| crystal | case | theory | remark | IR band intensity per simulation cell (electric field along the surface normal) [km/mol] |
|---|---|---|---|---|
| Si(100)-(2×1), with one H on each dimer atom | band of the Si-H stretch of SiH bonded to three Si (5 modes per cell) at the reacting site before the step Si-H* + MoOCl4 → Si-MoOCl3* + HCl, 1.2 nm² cell | GGA-PBEsol | not checked against measurements | 68 |